First-principles data

Q: What does DFT-r2SCAN give for cubic sodium tungsten bronze (NaWO3)?
A: The bulk modulus is 231 GPa.

Q: What does r²SCAN+rVV10 give for orthorhombic CsLa2AgSe4 [Cmcm]?
A: The bulk modulus is 43 GPa.

Task: estimate the DFT-PBEsol result for orthorhombic CdSnSe2 [Pnma].
Answer: bulk modulus 35 GPa

Task: estimate the DFT-r2SCAN result for orthorhombic Rb2CaO2 [Pbcn].
Answer: bulk modulus 38 GPa

As measured, CaMgSi2O6 (C2/c) has a bulk modulus of 114 GPa (298 K, adiabatic).
Q: What does r²SCAN+rVV10 give for diopside (CaMgSi2O6) [C2/c]?
A: The bulk modulus is 121 GPa.

Task: estimate the DFT-r2SCAN result for orthorhombic CoNi2 [Cmcm].
Answer: bulk modulus 224 GPa

Task: estimate the DFT-r2SCAN result for Mn11Ge8 [Pnma].
Answer: bulk modulus 81 GPa

Task: estimate the DFT-r2SCAN result for CsCl-type TmIr (spin-unpolarized).
Answer: bulk modulus 157 GPa

Q: What does DFT-r2SCAN give for tetragonal Li2Ba3B12Se3 [P-4m2]?
A: The bulk modulus is 64 GPa.

Q: What does DFT-r2SCAN give for rhombohedral Nb3ReOs [R-3m]?
A: The bulk modulus is 261 GPa.

Q: What does DFT-r2SCAN give for tetragonal Mn2FeCo5Sn2 [I4/mmm]?
A: The bulk modulus is 116 GPa.

Q: What does DFT-r2SCAN give for tetragonal Fe8Co11Ge4 [P-42m]?
A: The bulk modulus is 202 GPa.

Task: estimate the DFT-r2SCAN result for monoclinic CsB4C2N3 [C2/c].
Answer: bulk modulus 86 GPa

Q: What does DFT-r2SCAN give for hexagonal LiMg7B16 [P6/mmm]?
A: The bulk modulus is 148 GPa.

Q: What does DFT-r2SCAN give for hexagonal Tb2Co2I [P6_3/mmc]?
A: The bulk modulus is 60 GPa.

Q: What does DFT-r2SCAN give for cubic AgMg6GaSe8 [F-43m]?
A: The bulk modulus is 49 GPa.

Task: estimate the DFT-r2SCAN result for triclinic LiSr5GdMg5O12 [P-1].
Answer: bulk modulus 113 GPa

Q: What does DFT-r2SCAN give for Y6ThSe8 [Fm-3m]?
A: The bulk modulus is 72 GPa.

Task: estimate the DFT-r2SCAN result for trigonal IrS2 [P-3m1].
Answer: bulk modulus 69 GPa

Q: What does r²SCAN+rVV10 give for In4ZrSe6 [P-3m1]?
A: The bulk modulus is 29 GPa.

Q: What does DFT-r2SCAN give for monoclinic RhTi2Se4 [C2/m]?
A: The bulk modulus is 91 GPa.

Task: estimate the DFT-r2SCAN result for tetragonal LaPt2Si2 [P4/nmm].
Answer: bulk modulus 152 GPa

Task: estimate the DFT-r2SCAN result for cubic Sr3AsBr3 [Pm-3m].
Answer: bulk modulus 32 GPa

Q: What does r²SCAN+U give for NiTi7V7O24(PO4) [P1]?
A: The bulk modulus is 128 GPa.

Task: estimate the DFT-r2SCAN result for orthorhombic Cu3Se2 [Imma].
Answer: bulk modulus 80 GPa

Task: estimate the DFT-r2SCAN result for Ni5Ir2Al5Si3 [R3m].
Answer: bulk modulus 194 GPa

Task: estimate the r²SCAN+rVV10 result for monoclinic Rb2GeS3 [C2/m].
Answer: bulk modulus 20 GPa

Task: estimate the DFT-r2SCAN result for tetragonal TiNbCN [P4/mmm].
Answer: bulk modulus 302 GPa

Q: What does DFT-r2SCAN give for MoNi12Zn3 [P4/mmm]?
A: The bulk modulus is 207 GPa.

Task: estimate the DFT-r2SCAN result for orthorhombic CaAgTlIn [Pmma].
Answer: bulk modulus 50 GPa

Task: estimate the DFT-r2SCAN result for tetragonal SrThPd6 [P4/mmm].
Answer: bulk modulus 115 GPa

Q: What does DFT-r2SCAN give for orthorhombic Ca5Lu4Ge10 [Cmmm]?
A: The bulk modulus is 64 GPa.